Simulation summary

When monoclinic AgPb2Br5 (space group C2/c, no. 15) (under 0.5 GPa) is calculated with HSE06 hybrid DFT, the calculated Eg^dir is 3.058 eV.
We ran rMS-RPBEl on tetragonal Mo2Si (space group I4/mcm, no. 140) and found that its cell volume per atom is 14.4 A^3/atom.